DFT results

crystal	system	functional	remark	substrate workfunction (WF) before SAM deposition [eV]
pristine Al(111)	ordered monolayer of the carboxylic acid C19H38O2 (R-COOH → RCOO* + ½ H2, R = octadecyl), molecular coverage 4.15 nm⁻², 2 per periodic cell	r²SCAN+rVV10 on rev-vdW-DF2 geometries	not checked against measurements	4.15